{"compound": "Ga3S4", "space_group": "P-3m1, No. 164", "method": "r2SCAN meta-GGA", "heat of formation [eV atom⁻¹]": -0.6}
{"compound": "Rb2K4O", "space_group": "I4/mmm, No. 139", "system": "(001) surface plane", "method": "r2SCAN meta-GGA", "workfunction [eV]": 2.0}
{"compound": "BiPdSbO6", "space_group": "P312, No. 149", "method": "vdW-DF-cx", "calculated E_g^dir [eV]": 1.34}
{"compound": "Pb2TeI2", "space_group": "R-3m", "method": "HSE06 hybrid DFT", "smallest HSE06 direct gap between the first and second conduction bands near the band edge (up to 5 eV) [eV]": 1.22, "average effective mass of the heavier carrier (HSE06) [m₀]": 0.34}
{"compound": "MgSc7N8", "space_group": "Fm-3m, No. 225", "method": "r2SCAN meta-GGA", "calculated band gap [eV]": 0.0}
{"compound": "Cu2SiTe3", "space_group": "Cmc2_1, No. 36", "system": "temperature: 600, bands: hse06, carriers: holes, doping: 19", "method": "strained cells' levels (r2SCAN, without spin-orbit coupling)", "deformation potential constant for holes [eV]": 2.3}
{"compound": "TiB4", "space_group": "Immm, No. 71", "method": "GGA-PBEsol", "average volume per atom [A^3/atom]": 8}
{"compound": "LuScGe2", "space_group": "Pmmn", "method": "r2SCAN meta-GGA", "bulk modulus B [GPa]": 94}
{"compound": "Mg5ZrTa2N8", "space_group": "P-1, No. 2", "method": "r2SCAN, of the electrons alone, at long wavelengths", "index of refraction": 2.784, "double refraction": 0.271}
{"compound": "Ba4AgHgSnSb", "space_group": "R3m, No. 160", "system": "carriers: holes, per-atom: 0.1", "method": "r2SCAN meta-GGA", "r2SCAN-calculated critical temperature for superconductivity at a hole doping level of 0.1 per atom [K]": 0.4, "anisotropic T_c at a doping of 0.1 holes per atom (r2SCAN) [K]": 0.4, "EPC constant λ at a p-type doping level of 0.1 holes/atom (r2SCAN)": 0.45, "logarithmic average frequency of the Eliashberg function α²F(ω) from r2SCAN with 0.1 doped holes per atom [meV]": 4.9}
{"compound": "CsZn2P2", "space_group": "I4/mmm, No. 139", "method": "r2SCAN meta-GGA", "total magnetic moment per atom [μB/atom]": 0.0}
{"compound": "Nd2Te3", "space_group": "Pnma", "method": "r2SCAN+rVV10", "theoretical density [g/cm³]": 6.86, "ΔE vs. competing phases [meV per atom]": -66, "experimental value": "density = 7 g/cm³ (orthorhombic, 298 K)"}
{"compound": "Na2PdC2", "space_group": "P-3m1", "method": "r2SCAN meta-GGA", "shear elastic modulus [GPa]": 21, "E [GPa]": 56}
{"compound": "ordered Ga1.5Al0.5O3", "space_group": "R3, No. 146", "system": "carriers: electrons", "method": "a model fitted to full electron-phonon transport (PBEsol, on bands fitted to HSE06's)", "peak directionally averaged thermoelectric power factor for electrons, predicted by a model fit to full matrix elements [μW/(cm K²)]": 5.5}
{"compound": "CsGaP", "space_group": "Immm, No. 71", "method": "r2SCAN meta-GGA", "theoretical density [g/cm³]": 3.45, "ΔE vs. competing phases [meV per atom]": 111, "cohesive energy per atom [eV atom⁻¹]": 2.72}
{"compound": "KSb3S5", "space_group": "P21/c", "method": "r2SCAN+rVV10", "ε(0)": 29}
{"compound": "Na2Al4O7", "space_group": "P-1, No. 2", "method": "r2SCAN meta-GGA", "theoretical density [g/cm³]": 3.32, "cohesive energy per atom [eV atom⁻¹]": 5.76}
{"compound": "AgSi2P3", "space_group": "Imm2, No. 44", "system": "temperature: 300", "method": "Boltzmann equation in PET-MAD, on a structure that the potential relaxed and DFT didn't", "wave-like tunneling fraction of κ_L at 300 K from the Boltzmann transport equation with a machine learning potential [%]": 0.96, "fraction of the scattering of heat-carrying phonons arising from four-phonon (4ph) processes at 300 K in a Boltzmann transport calculation with a machine learning interatomic potential (MLIP) [%]": 12.1, "κ-weighted median phonon MFP (MLIP, BTE, 300 K) [nm]": 120.9, "lattice contribution to the a-axis thermal conductivity at 300 K (MLFF + BTE) [W/(m·K)]": 9.47, "MLIP-BTE κ_l ∥ b at 300 K [W/(m·K)]": 10.18, "lattice contribution to the c-axis thermal conductivity at 300 K from Boltzmann transport theory with a machine learning potential (MLP) [W/(m·K)]": 9.24}
{"compound": "Th2SBr2", "space_group": "R-3m, No. 166", "method": "r2SCAN+rVV10", "bulk modulus B [GPa]": 36}
{"compound": "InTi3N2", "space_group": "P6_3/mmc, No. 194", "method": "r2SCAN meta-GGA", "bulk modulus B [GPa]": 179}
{"compound": "NH4In8(PH4)I10", "space_group": "Pm, No. 6", "method": "a fit to the RPA's screening (on r2SCAN's bands)", "inverse screening length μ [Å⁻¹]": 1.11}
{"compound": "Y2TaReB8", "space_group": "Pmc2_1, No. 26", "method": "r2SCAN meta-GGA", "heat of formation [eV atom⁻¹]": -0.7}
{"compound": "Zn2SnSeSCl4", "space_group": "Pcca, No. 54", "method": "r2SCAN+rVV10", "bulk modulus B [GPa]": 23}
{"compound": "Ag6Sn7Ge3P12", "space_group": "R3", "method": "r2SCAN meta-GGA", "theoretical density [g/cm³]": 5.55, "ΔE vs. competing phases [meV per atom]": 13, "cohesive energy per atom [eV atom⁻¹]": 3.35}